Computed values

Crystal; Symmetry; System; Theory; Remark; Defect formation energy [eV]
HfSeTe; Cm; neutral Hf-on-Te antisite (site 3 of 3), 27-atom cell, from the pure elements; rVV10; -; 3.17
Al1 Mo5 Pt1 Ru1; Pmm2; neutral platinum antisite on the molybdenum site (site 3 of 3), 32-atom cell, μi = μi(pure element); r²SCAN; -; 0.85
Al3 Ru5 Ta2; P-1; neutral ruthenium-site vacancy (site 2 of 3), 30-atom cell, μi = μi(pure element); r²SCAN; -; 2.82
Cr1 Cu1 O2; C2/m; neutral copper antisite on the chromium site, 32-atom cell, μi = μi(pure element); r²SCAN; doubtful: it includes the strain energy of another functional's geometry; 4.42